Computed values

formula & symmetry & system & theory & result \\
\hline
Li2TaNbO6 & Amm2 & (010) surface, 13.3 Å film & DFT-PBE & mean distance to the nearest neighbour 1.898 Å; distance between the film's outermost nuclei 12.69 Å; shortest distance between two atoms 1.782 Å \\
Sn2S3Se & Cm & sheet, 3 layers & r2SCAN+D3(BJ) & mean distance to the nearest neighbour 2.592 Å; height between the outermost atoms 15.18 Å; mean spacing of the layers 6.053 Å \\
PdNiSi₂ & Pmn2₁, no. 31 & (010) surface plane, 10.7 Å thick film & DFT-PBEsol & mean distance to the nearest neighbour 2.329 Å; distance between the film's outermost nuclei 9.511 Å; shortest distance between two atoms 2.247 Å \\
AgAl & R3̄m, no. 166 & (101̄0) surface plane, 5.1 Å thick film & DFT-PBEsol & mean distance to the nearest neighbour 2.608 Å; distance between the film's outermost nuclei 4.493 Å; shortest distance between two atoms 2.589 Å \\
InGa4P3As2 & R3m & (11-20) surface, 6.0 Å film & DFT-PBE & mean distance to the nearest neighbour 2.417 Å; distance between the film's outermost nuclei 4.952 Å; shortest distance between two atoms 2.349 Å \\
NaBiS₂ & R3̄m, no. 166 & (112̄0) surface plane, 4.1 Å thick film & DFT-r2SCAN & mean distance to the nearest neighbour 2.572 Å; distance between the film's outermost nuclei 1.662 Å; shortest distance between two atoms 2.518 Å \\
HfSiC₂ & P3m1, no. 156 & (112̄0) surface plane, 5.0 Å thick film & DFT-PBE & mean distance to the nearest neighbour 1.949 Å; distance between the film's outermost nuclei 3.638 Å; shortest distance between two atoms 1.800 Å \\
InF₃ & R3̄c, no. 167 & (112̄0) surface plane, 5.4 Å thick film & DFT-PBEsol & mean distance to the nearest neighbour 2.002 Å; distance between the film's outermost nuclei 5.551 Å; shortest distance between two atoms 1.925 Å \\
CdCoF₄ & Cmmm, no. 65 & (010) surface plane, 3.5 Å thick film & DFT-PBEsol & mean distance to the nearest neighbour 2.069 Å; distance between the film's outermost nuclei 2.374 Å; shortest distance between two atoms 2.040 Å \\
SnGeO₄ & I4₁md, no. 109 & (110) surface plane, 6.9 Å thick film & DFT-PBEsol & mean distance to the nearest neighbour 1.897 Å; distance between the film's outermost nuclei 6.644 Å; shortest distance between two atoms 1.823 Å \\
In2GaAsSb2 & Imm2 & (010) surface, 5.7 Å film & DFT-r2SCAN & mean distance to the nearest neighbour 2.810 Å; distance between the film's outermost nuclei 3.955 Å; shortest distance between two atoms 2.700 Å \\
rocksalt ScSb & Fm3̄m, no. 225 & (001) surface plane, 11.8 Å thick film & DFT-PBE & mean distance to the nearest neighbour 2.907 Å; distance between the film's outermost nuclei 9.143 Å; shortest distance between two atoms 2.858 Å \\
Ga₂PAs & P3m1, no. 156 & (112̄0) surface plane, 5.9 Å thick film & DFT-PBE & mean distance to the nearest neighbour 2.385 Å; distance between the film's outermost nuclei 4.518 Å; shortest distance between two atoms 2.330 Å \\
rhombohedral perovskite BiAlO₃ & - & (112̄0) surface plane, 8.1 Å thick film & DFT-PBE & mean distance to the nearest neighbour 1.925 Å; distance between the film's outermost nuclei 7.915 Å; shortest distance between two atoms 1.794 Å \\
BiSbTe₃ & P2₁/m, no. 11 & sheet, 1 layer thick & PBE+D3(BJ) & mean distance to the nearest neighbour 3.024 Å; height between the outermost atoms 7.510 Å; lattice constant a 4.285 Å; lattice constant b 7.439 Å \\
Fe₂GeSi & P2₁, no. 4 & (100) surface plane, 13.7 Å thick film & DFT-PBE & mean distance to the nearest neighbour 2.351 Å; distance between the film's outermost nuclei 12.67 Å; shortest distance between two atoms 2.314 Å \\
Ta₂CAl & R3̄m, no. 166 & (112̄0) surface plane, 4.6 Å thick film & DFT-PBEsol & mean distance to the nearest neighbour 2.264 Å; distance between the film's outermost nuclei 3.072 Å; shortest distance between two atoms 2.057 Å \\
Cs₂GeCl₆ & - & (111) film, thickness ~11 Å, Li replacing the outermost Cs atoms & DFT (LDA) & mean distance to the nearest neighbour 2.426 Å; height between the outermost atoms 8.364 Å; distance from a replaced site to the nearest atom of the rest of the film 2.386 Å \\
fcc Tc & - & (001) surface plane, 15.5 Å thick film & DFT-PBE & mean distance to the nearest neighbour 2.680 Å; distance between the film's outermost nuclei 13.32 Å; shortest distance between two atoms 2.628 Å \\
HfZrSi₄ & Pmma, no. 51 & (100) surface plane, 3.7 Å thick film & DFT-PBE & mean distance to the nearest neighbour 2.500 Å; distance between the film's outermost nuclei 2.230 Å; shortest distance between two atoms 2.365 Å \\
nickeline (NiAs) & P63/mmc & (11-20) surface, 5.5 Å film & DFT-PBE & mean distance to the nearest neighbour 2.351 Å; distance between the film's outermost nuclei 3.670 Å; shortest distance between two atoms 2.315 Å \\
PtSeTe & P3m1 & (11-20) surface, 7.9 Å film & DFT-PBEsol & mean distance to the nearest neighbour 2.510 Å; distance between the film's outermost nuclei 5.998 Å; shortest distance between two atoms 2.420 Å \\
AuCd & - & (11-20) film, thickness ~8 Å, Li replacing the outermost Cd atoms & DFT-PBEsol & mean distance to the nearest neighbour 2.775 Å; height between the outermost atoms 6.141 Å; distance from a replaced site to the nearest atom of the rest of the film 2.807 Å \\
MgAl & P2/m, no. 10 & (001) surface plane, 7.6 Å thick film & DFT-PBEsol & mean distance to the nearest neighbour 2.892 Å; distance between the film's outermost nuclei 5.285 Å; shortest distance between two atoms 2.845 Å \\